First-principles data

- monoclinic Ge<sub>2</sub>STe (space group No. 8), (010) surface, 9.9 Å thin film: HSE03 ionisation energy 4.93 eV